First-principles data

| compound | space group | system | method | remark | result |
|---|---|---|---|---|---|
| reaction Sc(Me-amd)Cp2* → Sc(CH3NC(CH3)NCH2)Cp2* + H* on Al/Sc-terminated Al3Sc(111) precovered with 10.3 Sc per nm² | - | 2.03 nm² cell, Me-amd: N,N'-dimethylacetamidinate | rev-vdW-DF2 | this method missed its lab check on clean surfaces' barriers; the clean surface was searched harder than the layer; it binds differently on the clean surface; further bonds break past the saddle | change in transition-state energy from the clean surface, with both energies relative to the gas -4.02 eV |
| otherwise uncovered (110) surface of GaSb | - | reaction PH2* → PH* + H* (decomposition of an adsorbed fragment; the group's H moves to a surface Sb atom that is three or more bonds from its site, and its P atom bonds to a surface Ga atom that is two bonds from its site) at two bonded surface atoms (Ga-PH2 and Sb-H), 1.58 nm² surface cell | transition-state theory on rev-vdW-DF2//r²SCAN+rVV10 | r2SCAN+rVV10 missed its lab check on barriers; the surface rearranged as it relaxed | log10[k(400 °C)/s⁻¹] 0.8; log10[k(550 °C)/s⁻¹] 2.8; log10[k(700 °C)/s⁻¹] 4.2 |
| InP | F-43m | Mn on In's site at the intrinsic stacking fault on (111), charge -1, relative to its site in the bulk on the polar fault's lower-energy side | r²SCAN (VASP) | not checked against measurements; uncertain by about 0.005 eV from the potential step across the fault | site energy at 0.4 Å from the fault center toward the cation face (hexagonal stacking) 0.026 eV; E_site (hexagonal stacking, 3.0 Å from the fault midplane toward the anion face) 0.004 eV; site energy at 3.9 Å from the fault center toward the cation face (cubic stacking) 0.038 eV; site energy at 10.7 Å from the fault center toward the cation face (cubic stacking) 0.033 eV |
| bare Mo(110) | - | gain peak (mostly the antisymmetric deformation of CH3 bonded to In and Mo) in the infrared difference spectrum (after less before, reacting groups only, field normal to the surface, 20 cm-1 line width) of the step InMe3 → InMe2* + Me*, 1.1 nm² cell | r²SCAN+rVV10 | not checked against measurements; the product may have lower forms | ΔIIR gained per cell (equal-height single line) 4.1 km/mol |
| fluorinated monoclinic HfO2(-111), with 18.3 F per nm² | - | reaction Hf(NMe2)2* + F* + Ga(NMe2)3(g) → Hf(NMe2)3* + GaF(NMe2)2(g) at a top Hf atom (originally bonded to 6 F; already out on the surface, 6.3 Å from its lattice site), in a rebuilt form of the surface, 1.31 nm² cell | RPBE//r²SCAN+rVV10 | not checked against measurements; includes a rearrangement of the surface; the last uptake includes an O atom's return to its site; the surface has many rebuilt forms, and lower ones may exist; the surface is metastable, as it has a lower form | reaction energy of the ligand uptake step -0.01 eV |
| wurtzite AlN | P6₃mc | B_Al-Y_Al associate, charge +1, spin 1/2, about Cs symmetry, nucleus: Y with 5 N at 2.15 to 2.96 Å, part of the defect, 2.96 Å from the atom with the most spin | r²SCAN on HSE06 geometries | the isotropic part lacks core polarization | isotropic HFCC of ⁸⁹Y 0.99 MHz; A_dip(⁸⁹Y) (A∥ = A_iso + 2A_dip) -0.54 MHz |
| clean, dimerized Si₀.₅Ge₀.₅(100) with p(2x2) dimer buckling | - | C atom (bonded to H and 2 C, and to Si of the surface) of intact adsorbed Ru(EtCp)2, adsorbed at a surface density of 0.82 × 10¹⁴ per cm² | HSE06 ΔSCF on r²SCAN+rVV10 geometries | not checked against measurements; one random arrangement of the alloy; partly dissociated, with a bond stretched by over 18% | core-level C 1s binding-energy shift (relative to C bonded to H, 2 C and Ru in gaseous Ru(EtCp)2, 1.43, 1.43 and 2.18 Å from its heavy neighbours) -0.49 eV |
| product-side complex in the gas-phase protolytic ligand exchange MoH₃Cl₂ + H₂ → MoH₄Cl + HCl | - | doublet state | PW6B95-D3(BJ)//ωB97X-D3(BJ) | not checked against measurements | 298 K enthalpy referenced to the isolated reactants 114.0 kJ mol⁻¹ |
| orthorhombic TiSi₂ | Fddd | free-standing 0.87 nm thick (111) film, a<b<c axis convention, 14 atomic layers, both sides ending in Si with the cut 0.28 Å above the next Si layer, ordered layer of adsorbed Cl (4.4 atoms/nm²) on the top surface, evaluated at 300 K for current along [11̄0] | RPBE on rescaled r²SCAN geometries | not checked against measurements; for the clean film: partly reconstructed from the ideal cut | ballistic conductance relative to the clean film along the same crystal direction 0.854 |
| reaction Rh(EtCp)(chd)(g) + 13/2 O3(g) → Rh(s) + C6H6(g) + 7 CO2(g) + 11/2 H2O(g) | - | chd: 1,3-cyclohexadiene | rev-vdW-DF2 | this method missed its lab check, putting depositions too far uphill | reaction energy (electronic) -49.29 eV; ΔG_rxn (200 °C, each gas at 1 bar) -53.13 eV; ΔG_rxn (300 °C, each gas at 1 bar) -53.98 eV; ΔG_rxn (400 °C, each gas at 1 bar) -54.81 eV |
| amorphous In-Ga-O with In:Ga = 1:5 | - | O atom (bonded to 1 In and 2 Ga at 1.82 to 2.52 Å), non-defective cell, melt-quench realization 5 | LAK on r²SCAN geometries | such values missed their lab check; a learned potential made the glass; the sign means little, as η is near 1 | nuclear quadrupole coupling constant C_Q of ¹⁷O 5.18 MHz |
| COOH* on hfac-precovered Ir(111) (1.9 hfac/nm²) | - | 1.61 nm² cell, hfac: hexafluoroacetylacetonate | r²SCAN+rVV10//rev-vdW-DF2 | the same calculation in rev-vdW-DF2 missed its lab check on clean surfaces; the clean surface's cell may differ in width | change in adsorption energy relative to the clean surface (positive = weaker binding) 0.01 eV |
| monoclinic ZrO2 | P21/c | Ta on Zr's site next to interstitial O, charge 0, spin 1/2, about C1 symmetry, nucleus: Ta with 7 O at 1.94 to 2.31 Å, part of the defect, 3.73 Å from the atom with the most spin | r²SCAN on HSE06 geometries | transition-metal guests' couplings missed their lab check; this charge is never the stable one; the isotropic part lacks core polarization; in a test radical the isotropic part was over 25% off the all-electron value | anisotropic hf constant b(¹⁸¹Ta) (defined by A∥ = a + 2b) -0.22 MHz |
| amorphous In-Ga-Zn-O (In:Ga:Zn = 10:1:1) | - | H atom (neighbours In at 1.80 Å (which has 4 O), In at 2.12 Å (5 O); nearest O at 2.27 and 2.66 Å) at an O vacancy with one H 3.1 Å away (charge -1; as H on metal; the missing O was bonded to 4 In; the metals nearest to the vacant site are In at 1.7 Å, In at 1.9 Å, In at 2.2 Å, In at 3.1 Å and In at 3.7 Å) | r2SCAN | such values missed their lab check, which had only other elements; a learned potential made the glass; it may ionize in a larger cell; metals trap two of the electrons, and in HSE06 such forms are almost never as stable as charge +1 | ²H C_Q 0.064 MHz; asymmetry parameter of the nuclear quadrupole interaction 0.10 |
| the gas-phase dissociative ionization e⁻ + PMe2(SiMe3) → PMe2⁺ + SiMe3 + 2 e⁻ | - | - | r²SCAN-D4//ωB97X-D3(BJ) | not checked against measurements | 0 K thermochemical limit for the reaction 10.86 eV |
| 4H-SiC | P63mc | Al on Si's site next to Si on C's site, on the quasi-cubic site of C and the quasi-cubic site of Si, net spin 1 μB at charge 0 and 0 μB at charge -1 | HISS | the pair isn't bound at some charges; from an extrapolated curve; such barriers missed their lab check, and real ones can be far lower | classical hole capture barrier at charge -1 from the configuration coordinate diagram 1.19 eV |